Calculations on cubic RbCsO in #216 with HSE06+BSE yield a median energy of optical transitions of 5.641 eV.
Calculations on rhombohedral NaCuAl$_{2}$O$_{4}$ in #166 (superlattice with a 2 + 2 repeat) with HSE06 yield a median energy of optical transitions of 13.32 eV.